| compound | symmetry | case | theory | remark | result | measured |
|---|---|---|---|---|---|---|
| ordered Ge2.5Si0.5N4 | F-43m, #216 | - | DFT (r2SCAN) | - | calculated band gap 2.47 eV | - |
| CuAl2 | P-3m1, #164 | -2% biaxial strain in the (0001) plane | WC | - | density of states within about 0.2 eV of the Fermi level 0.217 states/eV per atom; mean Fermi velocity 10.96 10⁵ m/s; energy relative to the unstrained cell 7.839 meV/atom; mean in-plane stress, positive in tension -4.200 GPa | - |
| Cu3Ba2O4Cl2 | I4/mmm, #139 | +2.25% shear strain between [001] and [100] | DFT (LDA) | - | density of states within about 0.4 eV of the Fermi level 0.286 states/eV per atom; energy relative to the unstrained cell 0.439 meV/atom; shear stress 0.343 GPa | - |
| rock-salt GaN | Fm-3m | - | WC | - | bulk modulus 239 GPa | bulk modulus 208 GPa (rock salt, high-pressure phase, bulk sample, high-pressure X-ray diffraction) |
| ordered Zr0.4Ti0.6N | C2/m, #12 | -1.5% biaxial strain in the (001) plane | DFT-PBE | - | lattice constant a 10.18 Å; lattice constant b 3.061 Å; lattice constant c 7.682 Å; density 6.290 g/cm³; mean distance to the nearest neighbour 2.133 Å; shortest distance from Ti to its first shell of neighbours 2.093 Å | - |
| In4Te2SeS | P3m1, #156 | +1.5% biaxial strain in the (0001) plane, other dimensions held | PET-MAD-S 1.6+D3(BJ) (machine-learned potential) | - | energy relative to the unstrained cell 3.542 meV/atom; mean in-plane stress, positive in tension 1.167 GPa | - |
| Janus SnSSe | P3m1, #156 | at 1 GPa | PBE+D3(BJ) | - | lattice constant a 3.740 Å; lattice constant c 5.771 Å; density 5.456 g/cm³; mean distance to the nearest neighbour 2.636 Å; shortest distance from Se to its first shell of neighbours 2.693 Å; longest distance from Se to its first shell of neighbours 2.693 Å | - |
| ordered Zr0.5Ti0.5H | Pmmm, #47 | - | DFT-PBE | - | lattice constant a 3.069 Å; lattice constant b 3.148 Å; lattice constant c 4.799 Å; density 5.055 g/cm³; mean distance to the nearest neighbour 1.928 Å; shortest distance from Ti to its first shell of neighbours 1.891 Å | - |
| ordered In0.5Ga0.5P | P-4m2, #115 | on the lattice of InGaAs2 | DFT (LDA) | - | calculated band gap 0.18 eV | unstrained In0.5Ga0.5P (alloy, F-43m): band gap 1.9 eV (298 K, direct, random alloy (disordered Ga/In)) |
| 6R-calcium disilicide | - | - | DFT (LDA) | - | density of states within about 0.2 eV of the Fermi level 0.178 states/eV per atom | - |
| HfSiGeO6 | P2, #3 | - | DFT (LDA) | - | mean electron effective mass 0.61 electron masses | - |
| ordered ZnS0.5Se0.5 | P3m1, #156 | +2% biaxial strain in the (0001) plane | DFT (r2SCAN) | without LO-TO splitting | highest zone-center phonon frequency 299 cm⁻¹ | - |